DFT results

At the harmonic transition-state theory on optB88-vdW//rev-vdW-DF2 level, the reaction Ru(cod)(CO)3* → Ru(cod)(CO)2* + CO* on Ru(0001) precovered with 10.1 H per nm² (1.59 nm² cell, cod: 1,5-cyclooctadiene) (remark: the same calculation in rev-vdW-DF2 missed its lab check on clean surfaces' barriers; the search may have missed a lower arrangement of the layer; may be too fast, as any rise to the separated fragments isn't counted) shows a log10 of the reaction probability per collision from the gas (300 °C, if the layer doesn't block it) of 0.0. According to harmonic transition-state theory on r2SCAN+rVV10//rev-vdW-DF2, N2H4* dissociation to NH2NH* + H* on N(CH3)2/Mo(110) with 4.5 N(CH3)2 species/nm² (periodic surface cell of 1.12 square nanometres) (remark: the same calculation in rev-vdW-DF2 missed its lab check on clean surfaces' barriers; the layer rearranges into a higher form than its reference, and a lower one may exist; any barrier to entering the layer is left out) has a log10 of the reaction probability per collision from the gas (300 °C, if the layer doesn't block it) of -0.4.